InGaZnO<sub>4</sub> in the amorphous state, In atom (with a share of the trapped electrons; neighbours O at 2.18, 2.19, 2.21, 2.24 and 2.40 Å; nearest metal In at 2.81 Å; 5.38 Å from the defect) at interstitial H (charge -1; as a hydroxyl; nearest metals Zn at 2.2 Å, Zn at 2.3 Å, Ga at 2.4 Å, In at 2.7 Å and In at 3.0 Å)
functional: r2SCAN ΔSCF
remark: not checked against measurements; a learned potential made the glass; it may ionize in a larger cell; metals trap two of the electrons, and in HSE06 such forms are almost never as stable as charge +1; includes a lasting rearrangement of the glass; without the cell's charged background, about 0.2 eV higher per unit of positive charge
XPS chemical shift ΔE<sub>b</sub> of the In 3d level relative to its mean in the defect-free film: -0.53 eV